Computed values

Within DFT-r2SCAN, monoclinic Ca2GaNbO6 (C2/m) is found to have a 4s-projected electron count per Ga site in the occupied bands of 0.5, a band center ε_4s − E_VBM of occupied Ga states of -5.90 eV, a 4p-projected electron count per Ga site in the occupied bands of 0.7, a band center ε_4p − E_VBM of occupied Ga states of -3.77 eV, a 4d-projected electron count per Nb site in the occupied bands of 2.6 and a band center ε_4d − E_VBM of occupied Nb states of -3.51 eV.

Within DFT-r2SCAN, orthorhombic Gd2Ti3Ge4 (Pnma) is found to have a 4s-projected electron count per Ge site in the occupied bands of 1.3, a germanium 4s band centre (filled states only, Fermi level at zero) of -8.74 eV, a 4p-projected electron count per Ge site in the occupied bands of 3.1 and a germanium 4p band centre (filled states only, Fermi level at zero) of -2.65 eV.

Within r²SCAN+rVV10, BiSb (P2/m) is found to have a 6s-projected electron count per Bi site in the occupied bands of 1.9, a bismuth 6s band centre (filled states only, Fermi level at zero) of -11.08 eV, a 6p-projected electron count per Bi site in the occupied bands of 3.0, a bismuth 6p band centre (filled states only, Fermi level at zero) of -3.03 eV, a 5s-projected electron count per Sb site in the occupied bands of 1.8 and an antimony 5s band centre (filled states only, Fermi level at zero) of -9.19 eV.

Within r²SCAN+rVV10, triclinic C28H22Cl2N4O8Re2 (P-1) is found to have a 2p-projected electron count per N site in the occupied bands of 3.4, a band center ε_2p − E_VBM of occupied N states of -5.07 eV, a 1s-projected electron count per H site in the occupied bands of 0.7, a band center ε_1s − E_VBM of occupied H states of -5.83 eV, a 5d-projected electron count per Re site in the occupied bands of 5.7 and a band center ε_5d − E_VBM of occupied Re states of -2.27 eV.